We ran r2SCAN on F incorporated on the C sublattice adjacent to a C-on-Si antisite in 4H-silicon carbide (P63mc) (4H polytype, charge state -1, point group Cs) and found that its mean distance from C to 3 C neighbours (for the defect's C) is 1.614 Å, its bond length F-Si (at the defect) is 1.613 Å and its net spin moment is 0 μB.